Task: estimate the PET-OMAD-S (machine-learned potential) result for KTlBr2 (P4/mmm, tetragonal).
Answer: arithmetic mean of the Voigt and Reuss shear moduli 7.52 GPa, E_Hill 19.88 GPa, ω_max(Γ) of the simulation cell 115.9 cm⁻¹, enthalpy of mixing ΔH_mix from the Fm-3m end members KBr and TlBr -4.282 meV/atom, Poisson's ratio (Voigt–Reuss–Hill average) 0.322 and polycrystalline longitudinal elastic wave velocity vl 2.451 km/s

Task: estimate the HSE06 result for ordered Sr0.5Ca0.5As (P-6m2, hexagonal).
Answer: lattice parameter a 4.685 Å, c lattice constant 6.061 Å, density 4.000 g/cm3, average nearest-neighbor distance ⟨dNN⟩ 2.832 Å and average distance between Sr and its 6 nearest neighbours 3.223 Å

Task: estimate the r2SCAN+D3(BJ) result for HfSnS2Te2 (P3m1, trigonal) (+2% [11-20] uniaxial strain).
Answer: cell volume per atom 28 Å³/atom

Q: What does HSE06 give for Sc2PdCu2 (I4/mmm, tetragonal)?
A: The formation energy is -0.6 eV atom⁻¹.

Task: estimate the vdW-DF2 result for MgB2O4 (C2/c, monoclinic) (remark: doubtful).
Answer: hole effective mass (harmonic mean over directions) 3.783 m_e

Q: What does GGA-PBEsol give for AgBa2TlI6 (R3, rhombohedral)?
A: The εs is 10.

Q: What does r2SCAN+rVV10 give for AlIn3GeO8 (Cm, monoclinic)?
A: The conduction-band effective mass is 0.26 m_e.

Q: What does PET-OMat-S (machine-learned potential) give for TaNi5 (Cmmm) (-0.75% biaxial strain in the (001) plane) (remark: without LO-TO splitting)?
A: The highest optical phonon frequency at Γ is 271 cm⁻¹.

Q: What does LDA give for W4Mo2C3Si3 (P3m1, trigonal)?
A: The cell volume per atom is 12 Å³/atom.

Task: estimate the EAM (force field) result for Ta2Al (P63/mmc, hexagonal).
Answer: lowest zone-centre optic mode frequency (negative when imaginary) -119.7 cm⁻¹

Task: estimate the rVV10 result for α-GaTe (+1.5% [010] uniaxial strain).
Answer: strain energy 1.134 meV/atom and applied uniaxial stress (σ > 0 for tension) 0.763 GPa

Q: What does r2SCAN+rVV10+SOC give for PtZn2 (P-3m1) (remark: doubtful)?
A: The ⟨vF⟩ is 8.037 10⁵ m/s.